Computed values

monoclinic PtNiGeSi (space group #6), ε_[010] = +0.75%, uniaxial by PBE -> electronic DOS in a window of about ±0.2 eV centered on the Fermi energy 0.325 states/eV per atom, E$_{strained}$ − E$_{unstrained}$ 0.170 meV atom⁻¹, uniaxial stress (tension positive) 0.670 GPa